Calculated properties

crystal, symmetry, system, functional, average transverse strain [%]
GeSiC2, P-6m2, +1% uniaxial strain along [1-100], r²SCAN+D3(BJ), -0.141
Sc2InAlN4, R-3m, +1% uniaxial strain along [0001], PBEsol, -0.182